Computed values

crystal & space group & system & functional & tensile surface stress averaged over directions [N/m] \\
\hline
Gd2Mo2C3 & C2/m & (31-1) surface, ending in Mo over Gd2C3 & DFT-r2SCAN & 1.3 \\